First-principles data

At the rev-vdW-DF2 level, Hf(HI)NI* on Hf/N-terminated HfN(100) (remark: the program warned about an electronic state) shows a minimum adsorbate–surface Hf–N distance of 2.18 angstrom, a nearest-neighbor distance from adsorbate Hf to surface Hf of 3.00 angstrom, a minimum adsorbate–surface I–Hf distance of 3.05 angstrom, a minimum adsorbate–surface N–Hf distance of 1.99 angstrom, a r_max(Hf–I), adsorbate-internal bonds of 2.88 angstrom and an iodine–hydrogen bond length in the adsorbate of 1.86 angstrom.